First-principles data

W5Mo3 intermetallic (No. 123) by r²SCAN => r2SCAN electron-phonon resistivity at room temperature in the lowest-resistivity direction 5.65 μΩ·cm